Simulation summary

According to PBEsol, Au5Al in #189 has a lowest optical phonon at the zone centre (negative if imaginary) of 53.18 cm⁻¹. At the PBEsol level, Ag8Sb in I4/mmm shows a lowest optical phonon at the zone centre (negative if imaginary) of 77.24 cm⁻¹.